Crystal	System	Theory	Remark	Ground-state q_Bader(Mo) [e]	Bader charge on Mo in the core-hole state, including the charge of the hole [e]	max–min spread in initial-state Mo 3d5/2 chemical shifts among like atoms [eV]
Mo(110)-(2×1)-O (θ = 1/2, 3-fold hollow sites)	surface Mo atom (bonded to O and 10 Mo, and to O of the adsorbate; 1.2 Å below the adsorbate-free surface's top heavy atom; one of 2 alike) beside reacted MeSO3H (split into CH3O3S (on Mo) and H (on O)), coverage 0.89 × 10¹⁴ cm⁻²	r2SCAN on r2SCAN+rVV10 geometries	other products may be lower	0.49	0.05	0.10